## ScBeP (space group P4/nmm, tetragonal)
r2SCAN results
magnetic moment per atom: 0.00 Bohr magnetons per atom

## Be₁₈Al₂SiC₁₁ (space group P3m1, trigonal)
r2SCAN results
magnetic moment per atom: 0.00 Bohr magnetons per atom

## KCrF₆ (space group R-3, rhombohedral)
r2SCAN+U results
remark: the magnetic order is undecided
magnetic moment per atom: 0.12 Bohr magnetons per atom

## K2MnI4 (space group I-42m)
r2SCAN+U results
remark: the magnetic order is undecided
magnetic moment per atom: 0.71 Bohr magnetons per atom

## ScGa₃ (space group P6₃/mmc, hexagonal)
r2SCAN results
magnetic moment per atom: 0.00 Bohr magnetons per atom

## Sc₂B₃C₅ (space group Pmc2₁, orthorhombic)
PBE results
magnetic moment per atom: 0.00 Bohr magnetons per atom

## CaMgZnAs₂ (space group P3m1, trigonal)
r2SCAN results
magnetic moment per atom: 0.00 Bohr magnetons per atom

## C₆H₃N₂Br₅ (space group P1, triclinic)
r2SCAN+D4 results
magnetic moment per atom: 0.00 Bohr magnetons per atom